Rb$_{2}$AgO(NO$_{3}$) in P2$_{1}$, No. 4 was studied in r²SCAN, where its atomic volume equals 18.8 Å³/atom. CoNi$_{2}$P in I-4, No. 82 was studied in GGA-PBEsol, where its atomic volume equals 10.4 Å³/atom.